[mBEEF] ZnHg2Te3 (I212121) (remark: doubtful: it includes the strain energy of another functional's geometry): energy relative to the composition-weighted average of ZnTe and HgTe in their P6422 forms = 13.54 meV/atom